According to ωB97M-V//ωB97X-D3(BJ), the gas-phase fragmentation [SiH$_{2}$I$_{2}$]⁺ (rearranged structure) → H⁺ + SiHI$_{2}$ (remark: not checked against measurements) has a dissociation energy D_0 of 7.85 eV.
According to ωB97M-V//ωB97X-D3(BJ), the gas-phase dissociation MoCl5(NMe3)⁻ → MoCl4(NMe3)⁻ + Cl (remark: not checked against measurements; far from the other functionals) has a dissociation energy D_0 of 2.84 eV.
According to ωB97M-V//ωB97X-D3(BJ), the gas-phase fragmentation [CH$_{2}$Br$_{2}$]⁺ (rearranged structure) → Br⁺ + CH$_{2}$Br (remark: not checked against measurements) has a dissociation energy D_0 of 4.34 eV.
At the ωB97M-V//ωB97X-D3(BJ) level, the gas-phase dissociation SiMe2(OEt)⁻ → SiMe(OEt) + CH3⁻ (remark: not checked against measurements) shows a dissociation energy D_0 of 3.07 eV.
At the ωB97M-V//ωB97X-D3(BJ) level, the dissociation of AsFCl⁻ into AsCl⁻ and F in the gas phase (remark: not checked against measurements) shows a dissociation energy D_0 of 4.54 eV.
According to ωB97M-V//ωB97X-D3(BJ), the gas-phase dissociation YBr2(NH2)⁺ → YBr2 + NH2⁺ (remark: not checked against measurements) has a dissociation energy D_0 of 6.41 eV.
At the ωB97M-V//ωB97X-D3(BJ) level, the gas-phase dissociation GeMeCl2⁻ → GeCl2 + CH3⁻ (remark: not checked against measurements) shows a dissociation energy D_0 of 4.08 eV.
At the ωB97M-V//ωB97X-D3(BJ) level, the gas-phase dissociation RhI2⁻ → RhI⁻ + I (remark: not checked against measurements) shows a dissociation energy D_0 of 3.80 eV.
At the ωB97M-V//ωB97X-D3(BJ) level, the gas-phase dissociation Rh(dmae)2⁺ → Rh(dmae)⁺ + dmae (dmae: 2-dimethylaminoethoxo) (remark: not checked against measurements) shows a dissociation energy D_0 of 4.61 eV.
According to ωB97M-V//ωB97X-D3(BJ), the gas-phase dissociation NbO2F⁻ → NbO2⁻ + F (remark: not checked against measurements; spin-contaminated) has a dissociation energy D_0 of 6.69 eV.
At the ωB97M-V//ωB97X-D3(BJ) level, the dissociation of SnHI$_{3}$⁻ into SnI$_{3}$ and H⁻ in the gas phase (remark: not checked against measurements) shows a dissociation energy D_0 of 4.19 eV.
According to ωB97M-V//ωB97X-D3(BJ), the gas-phase dissociation As(OH)3⁻ (in loosely held pieces) → As(OH)2 + OH⁻ (remark: not checked against measurements) has a dissociation energy D_0 of 2.49 eV.
At the ωB97M-V//ωB97X-D3(BJ) level, the dissociation of SiH$_{3}$(SH)⁺ into SiH$_{3}$ and SH⁺ in the gas phase (remark: not checked against measurements) shows a dissociation energy D_0 of 4.49 eV.
According to ωB97M-V//ωB97X-D3(BJ), the gas-phase dissociation of the loosely bound NHF2⁻ complex into NF2⁻ and H (remark: not checked against measurements) has a dissociation energy D_0 of 3.82 eV.
According to ωB97M-V//ωB97X-D3(BJ), the dissociation of WF$_{5}$(NH$_{2}$)⁻ into WF$_{4}$(NH$_{2}$) and F⁻ in the gas phase (remark: not checked against measurements) has a dissociation energy D_0 of 3.71 eV.
At the ωB97M-V//ωB97X-D3(BJ) level, PdCl⁻(g) → Pd⁻(g) + Cl(g) (remark: not checked against measurements) shows a dissociation energy D_0 of 4.52 eV.
According to ωB97M-V//ωB97X-D3(BJ), the gas-phase dissociation Pt(CO)3(NH3)⁺ → Pt(CO)2(NH3)⁺ + CO (remark: not checked against measurements; far from the other functionals) has a dissociation energy D_0 of 0.56 eV.
At the ωB97M-V//ωB97X-D3(BJ) level, ClCO⁺ → Cl⁺ + CO in the gas phase (remark: not checked against measurements) shows a dissociation energy D_0 of 4.98 eV.
At the ωB97M-V//ωB97X-D3(BJ) level, the gas-phase dissociation CoHF2⁻ → CoHF⁻ + F (remark: not checked against measurements) shows a dissociation energy D_0 of 4.91 eV.
According to ωB97M-V//ωB97X-D3(BJ), the dissociation of TaO$_{2}$Br⁻ into TaO$_{2}$ and Br⁻ in the gas phase (remark: not checked against measurements) has a dissociation energy D_0 of 3.49 eV.
At the ωB97M-V//ωB97X-D3(BJ) level, the gas-phase dissociation GeH3(NMe2)⁺ → GeH3⁺ + NMe2 (remark: not checked against measurements) shows a dissociation energy D_0 of 3.16 eV.
According to ωB97M-V//ωB97X-D3(BJ), the gas-phase dissociation HfCpCl⁻ → HfCp⁻ + Cl (remark: not checked against measurements) has a dissociation energy D_0 of 5.89 eV.
At the ωB97M-V//ωB97X-D3(BJ) level, the gas-phase dissociation MoCl2(OEt)⁺ → MoCl(OEt)⁺ + Cl (remark: not checked against measurements) shows a dissociation energy D_0 of 3.62 eV.
At the ωB97M-V//ωB97X-D3(BJ) level, the gas-phase dissociation MoO2H⁺ (rearranged) → Mo(O)H⁺ + O (remark: not checked against measurements; unsure, as CCSD(T) disagrees) shows a dissociation energy D_0 of 6.35 eV.